First-principles data

MnFe4Co2Pd (No. 139) by PBEsol => net magnetic moment μ 2.17 Bohr magnetons per atom
YNiCuZn (No. 160), [11-20] axis strained uniaxially by +1% by SOGGA11 => calculated energy band gap 0.00 eV
In2CN2O2 (P63/mmc) by PBEsol => Voigt–Reuss–Hill shear modulus 19.47 GPa, VRH-averaged elastic modulus E 55.83 GPa, second-order elastic constant C11 166.6 GPa, second-order elastic constant C12 134.0 GPa, second-order elastic constant C13 111.6 GPa
CoIrAgAl3 (No. 139) by PBEsol => second-order elastic constant C33 147.4 GPa, second-order elastic constant C44 84.64 GPa, Voigt-Reuss-Hill Poisson ratio ν_VRH 0.334, polycrystalline P-wave velocity 5.081 km s⁻¹, speed of sound (shear waves, polycrystal) 2.537 km s⁻¹, Debye temperature from elastic constants 354.5 K
MgB2Te4 (No. 87) by SevenNet-l3i5 (machine-learned potential) => lowest optical-branch frequency at the BZ center (negative for an imaginary mode) 57.97 cm^-1
COTe (No. 160) by HISS => calculated energy band gap 4.26 eV
CaCdNb4O12 (No. 12), [010] axis strained uniaxially by -0.5% by PET-OMAD-S (machine-learned potential) => V/N 12.8 Å³/atom
SrHg2Ga2 (No. 129), +2% (110) biaxial strain, out-of-plane dimension fixed by PBEsol => energy relative to the unstrained structure 6.777 meV atom⁻¹, mean biaxial stress (tension positive) 2.339 GPa